Calculated properties

[r2SCAN meta-GGA] BAl₆PAs₆ (Imm2, orthorhombic): calculated min. direct gap = 1.223 eV